MS-PBEl run on trigonal HfWSi₂C₄ (P3m1) finished: formation enthalpy = 0.14 eV/atom